Relaxed structures from a DFT study of the aqueous cleavage of the Si-N bond of Si(OH)3-NHSi(OH)3 (a cluster model of silicon nitride) by two HF; 3 further explicit waters, its parts already together

They can include metastable forms and fragments. Learned potentials proposed many of the starting structures.

The reactants' complex (2 F, 15 H, 1 N, 9 O and 2 Si atoms, singlet), relaxed in B3LYP-D4 in a continuum of water:
29
pbc="F F F"
O 2.595 -1.256 -0.031
Si 1.903 0.14 0.365
O 1.22 0.261 1.818
O 3.034 1.282 0.158
N 0.59 0.489 -0.863
Si -0.915 -0.543 -1.127
O -1.752 -0.462 0.25
O -0.425 -1.999 -1.608
O -1.717 0.135 -2.346
F 1.138 -3.374 -0.084
F 0.187 -3.908 1.969
O -0.411 3.059 -0.189
O -0.711 -1.441 2.518
O -2.5 2.637 -1.969
H 2.089 -2.117 -0.024
H 0.535 -0.378 2.155
H 2.877 2.191 0.455
H 0.246 1.459 -0.645
H -1.443 -0.866 1.103
H 1.05 0.581 -1.782
H -2.056 1.075 -2.255
H 0.132 -2.592 -1.032
H 0.619 -3.691 1.052
H -0.666 3.118 0.747
H 0.198 3.801 -0.332
H -0.438 -2.385 2.439
H -1.179 -1.35 3.362
H -1.795 2.937 -1.35
H -2.405 3.196 -2.755

The products' complex (2 F, 15 H, 1 N, 9 O and 2 Si atoms, singlet), relaxed in B3LYP-D4 in a continuum of water:
29
pbc="F F F"
O -0.087 -1.24 -1.789
Si 1.499 -1.021 -1.655
O 2.417 -1.835 -2.726
O 2.182 -1.232 -0.224
N 1.669 0.742 -2.109
Si -2.261 0.311 1.44
O -3.807 -0.195 1.47
O -1.37 -1.007 1.726
O -1.965 1.101 0.062
F -2.016 1.349 2.659
F 1.096 -0.76 1.964
O -1.346 -2.933 -0.24
O 1.484 1.813 2.155
O 0.378 2.335 -0.213
H -0.584 -1.923 -1.242
H 2.116 -1.935 -3.642
H 1.721 -1.034 0.664
H 2.652 1.038 -2.172
H -4.508 0.403 1.172
H -0.359 -0.916 1.844
H -1.105 1.591 -0.065
H -1.454 -2.335 0.537
H 1.347 0.828 2.159
H -2.247 -3.147 -0.528
H 1.244 0.953 -3.022
H 0.952 2.149 2.891
H 1.203 1.379 -1.409
H 0.81 2.23 0.683
H 0.339 3.288 -0.389

An intermediate (2 F, 15 H, 1 N, 9 O and 2 Si atoms, singlet), relaxed in B3LYP-D4 in a continuum of water:
29
pbc="F F F"
O 0.119 -0.083 -3.327
Si -0.28 -0.535 -1.813
O -1.766 -1.165 -1.899
O 0.751 -1.582 -1.11
N -0.216 0.956 -0.817
Si 1.539 1.782 -0.437
O 1.759 1.817 -2.095
O 1.938 0.368 0.389
O 0.692 2.976 0.35
F 3.053 2.486 -0.121
F -2.606 -2.066 0.394
O -0.72 -2.922 1.535
O -2.066 0.372 1.471
O 0.273 -0.727 2.362
H 0.821 0.6 -3.331
H -2.14 -1.564 -1.066
H 1.393 -1.159 -0.499
H -0.763 1.686 -1.29
H 2.607 2.183 -2.388
H 2.844 0.347 0.734
H 1.245 3.673 0.733
H -1.64 -2.555 0.998
H -2.464 -0.461 1.133
H -0.99 -3.46 2.298
H -0.245 -2.075 1.9
H -2.779 0.862 1.907
H -0.722 0.815 0.074
H -0.548 -0.202 2.209
H 0.912 -0.368 1.706

An intermediate (2 F, 15 H, 1 N, 9 O and 2 Si atoms, singlet), relaxed in B3LYP-D4 in a continuum of water:
29
pbc="F F F"
O -3.172 -1.95 1.732
Si -1.923 -1.043 1.228
O -1.81 -1.048 -0.403
O -2.151 0.414 1.912
N -0.325 -1.61 1.778
Si 1.291 -0.586 1.057
O 0.539 0.786 1.627
O 0.837 -1.166 -0.442
O 2.165 -1.546 2.094
F 2.651 0.232 0.468
F 1.129 3.089 0.339
O 0.43 2.308 -1.8
O 1.921 0.121 -2.603
O -2.119 1.46 -1.644
H -3.385 -2.777 1.273
H -0.859 -1.13 -0.692
H -1.301 0.91 1.94
H -0.169 -2.596 1.539
H 0.873 1.636 1.266
H 1.308 -0.768 -1.212
H -2.541 1.365 -2.511
H -2.118 0.558 -1.257
H -0.261 -1.575 2.803
H -0.51 1.979 -1.757
H 0.979 1.543 -2.097
H 1.695 -0.219 -3.484
H 2.883 0.254 -2.621
H 0.824 2.741 -0.61
H 3.119 -1.38 2.076
